| crystal | space group | method | result |
|---|---|---|---|
| Ca7 H4 N4 Sr1 | R3m | HSE | calculated band gap 2.5 eV |
| Co2 Mo1 Ni1 | I-4m2 | PET-OMat-S (machine-learned potential) | energy of formation 0.0 eV per atom |